First-principles data

## In7PAs6 (space group P1)
MS1 results
calculated gap between filled and empty levels: 0.029 eV

## Y4ZnSe3 (space group I4/mmm), neutral vacant yttrium site (Va_Y) (next to 5 Se and 1 Zn), 32-atom cell, from the pure elements
MACE-MPA-0 (machine-learned potential) results
defect formation energy: 2.0 eV

## CaRh2Ge2 (space group P4/nmm), neutral vacant rhodium site (Va_Rh) (4-fold site), 30-atom cell, from the pure elements
HSE06 results
remark: doubtful: it includes the strain energy of another functional's geometry
defect formation energy: 2.2 eV

## La3Co2Ni4 (space group C2/m), yttrium replacing lanthanum (Y_La) (site 2 of 2), 1 in 9
r2SCAN results
density of states within about 0.4 eV of the Fermi level: 0.817 states/eV per atom

## Bi2CuO4(100) surface (space group I4/mmm), 3.9 Å film
HSE06 results
density of states within about 0.2 eV of the Fermi level: 0.125 states/eV per atom

## HfTiRh2Si2 (space group Pmn21)
vdW-DF-cx results
density of states within about 0.4 eV of the Fermi level: 0.682 states/eV per atom
energy of mixing from TiRhSi and HfRhSi in the Pnma structure: 6.05 meV/atom

## BaCu2Si(10-10) surface (space group P63/mmc), 3.6 Å film
HSE06 results
remark: doubtful: it includes the strain energy of another functional's geometry
surface energy: 1.0 J/m2

## Li2In2STe3 (space group C2), Bi substituting for Te (site 1 of 2), 1 in 12
HSE06 results
calculated widest gap near the Fermi level: 1.122 eV
calculated gap between filled and empty levels: 1.122 eV
net spin moment of the cell: 1 μB
largest spin moment on one atom: 0.391 μB

## Heusler NbCo2Al (space group Fm-3m)
PBEsol results
volume: 13 Å³/atom

## ScAgF4(010) surface (space group P21/c), 10.3 Å film
HSE06 results
calculated smallest direct gap: 4.377 eV

## MgBeSi2As4 (space group I-4), antimony replacing silicon (Sb_Si) (site 2 of 2), 1 in 16
HSE06 results
calculated widest gap near the Fermi level: 1.171 eV
calculated gap between filled and empty levels: 0.000 eV

## Y5PdCu4 (space group P4/mmm)
HSE06 results
density of states within about 0.4 eV of the Fermi level: 0.538 states/eV per atom

## Al3BAs3P (space group Cm)
GW (G₀W₀@r2SCAN) results
calculated band gap: 1.8 eV

## FePdNi3(100) surface (space group P-1), 8.2 Å film
PBEsol results
surface energy: 2.4 J/m2

## LiYW2O8 (space group P2/c)
DD-r2SCANH results
calculated widest gap near the Fermi level: 6.239 eV
calculated gap between filled and empty levels: 6.239 eV

## FeAl6Si2(10-10) surface (space group P-62m), 11.5 Å film
HSE06 results
density of states within about 0.2 eV of the Fermi level: 0.180 states/eV per atom